Computed values

* one N atom replacing one O atom in amorphous In-Ga oxide (In:Ga atomic ratio 1:2), at an O site originally bonded to Ga at 1.79 Å, Ga at 1.83 Å: r2SCAN (remark: a learned potential made the glass; not checked against measurements, and a related check on crystals missed; one site in one model) transition level above valence band (+1/-1) 1.21 eV